{"formula": "Al₄TeSeS₂", "sg": "P3m1, trigonal", "case": "substitutional tin on the aluminum site (site 3 of 4), site fraction 1/16", "xc": "PBEsol+D3(BJ)", "remark": "doubtful: it includes the strain energy of another functional's geometry", "substitution energy [eV]": 0.7}
{"formula": "TiGeSi", "sg": "F222, orthorhombic", "xc": "PBE", "heat of formation [eV atom⁻¹]": -0.5}
{"formula": "GeHfN₂O", "sg": "Cm, monoclinic", "xc": "PBE", "average electron effective mass [m_e]": 0.50}
{"formula": "CoRuSi4", "sg": "P4/mmm", "xc": "PBEsol", "electronic density of states near the Fermi level (within about 0.4 eV) [states/eV per atom]": 0.433, "highest phonon frequency at q = 0 for the cell used in the calculation [cm^-1]": 433.2}
{"formula": "In₂AlN₃(100) slab", "sg": "Cmc2₁, orthorhombic", "case": "film 5.1 angstroms in thickness", "xc": "PBE", "ionization potential [eV]": 4.8}
{"formula": "Hg₆SeTe₅(010) slab", "sg": "Cm, monoclinic", "case": "film 6.8 angstroms in thickness", "xc": "Stillinger-Weber (force field)", "surface energy [J m⁻²]": 0.4}
{"formula": "In₂AlAsSb₂(010) slab", "sg": "Imm2, orthorhombic", "case": "film 6.6 angstroms in thickness", "xc": "r²SCAN", "surface energy [J m⁻²]": 0.5}
{"formula": "Cr3Ga", "sg": "Pm-3n", "xc": "r²SCAN", "electronic density of states near the Fermi level (within about 0.4 eV) [states/eV per atom]": 0.632}
{"formula": "TiPdAlAs", "sg": "Pmn21", "case": "Zn substituting for Pd, 25% Zn", "xc": "PBE", "cell parameter a [Å]": 3.563, "unit cell dimension b [Å]": 5.822, "c lattice constant [Å]": 6.634, "mean dopant-site bond length (CN = 10) [Å]": 2.860, "lattice volume change on a per-atom basis [%]": 0.590}
{"formula": "Ti8C5", "sg": "R-3m", "xc": "TPSS", "electronic density of states near the Fermi level (within about 0.4 eV) [states/eV per atom]": 0.497}
{"formula": "SrPtAs(112̄0) slab", "sg": "P6₃/mmc, hexagonal", "case": "film 6.4 angstroms in thickness", "xc": "PW91", "remark": "doubtful: it includes the strain energy of another functional's geometry", "surface energy [J m⁻²]": 1.0}
{"formula": "InS", "sg": "P63/mmc", "case": "sheet, 4 layers", "observed": "bulk InS (orthorhombic, Pnnm): band gap 1.9 eV", "xc": "HSE06@PBE", "theoretical bandgap [eV]": 1.8}
{"formula": "rock-salt KH(001) slab", "case": "film 22.4 angstroms in thickness", "xc": "PW91", "remark": "doubtful: it includes the strain energy of another functional's geometry", "surface energy [J m⁻²]": 0.1}
{"formula": "Si₂CGe(112̄0) slab", "sg": "P3m1, trigonal", "case": "film 3.4 angstroms in thickness", "xc": "PBEsol", "surface energy [J m⁻²]": 0.5}
{"formula": "ordered Ga₀.₄Al₀.₆Sb(100) slab", "sg": "C2, monoclinic", "case": "film 19.4 angstroms in thickness", "xc": "RPBE", "ionization potential [eV]": 4.5}
{"formula": "rock-salt PbTe", "sg": "Fm3̄m, cubic", "case": "neutral tellurium-on-lead antisite defect, tellurium-rich, 32 atoms/cell", "xc": "LDA", "E_form [eV]": 0.8}
{"formula": "ordered In₀.₅Al₀.₅P", "sg": "Pmn2₁, orthorhombic", "xc": "PET-OMAD-S+D3(BJ) (machine-learned potential)", "atomic volume [Å³/atom]": 22}
{"formula": "CdZnSeTe(112̄0) slab", "sg": "R3m, rhombohedral", "case": "film 6.6 angstroms in thickness", "xc": "WC", "electron affinity χ [eV]": 3.7}
{"formula": "RhO₂(110) slab", "sg": "P4₂/mnm, tetragonal", "case": "film 12.7 angstroms in thickness", "xc": "r²SCAN+rVV10", "remark": "doubtful: it includes the strain energy of another functional's geometry", "surface energy [J m⁻²]": 1.7}
{"formula": "Li₃AlGa₂S₆", "sg": "C2, monoclinic", "xc": "r²SCAN+D3(BJ)-ATM", "theoretical bandgap [eV]": 2.1}
{"formula": "CdZn₅Te₃Se₃", "sg": "Cm, monoclinic", "xc": "GLLB-SC", "hole effective mass m_h* harmonically averaged over directions [m_e]": 0.283}
{"formula": "Co₃NiFe₈", "sg": "Pm3̄m, cubic", "case": "neutral iron-on-cobalt antisite defect, 24-atom supercell, referenced to the pure elements", "xc": "PBEsol", "E_form [eV]": 0.5}
{"formula": "GeSb₂Te₄(101̄1) slab", "sg": "R3̄m, rhombohedral", "case": "film 11.0 angstroms in thickness", "xc": "PBEsol", "remark": "doubtful", "electronic density of states near the Fermi level (within about 0.2 eV) [states/eV per atom]": 0.220}
{"formula": "AlSb", "sg": "F-43m", "case": "(110) surface, 11.0 Å film", "xc": "rSCAN", "remark": "doubtful: it includes the strain energy of another functional's geometry", "surface energy [J m⁻²]": 0.6}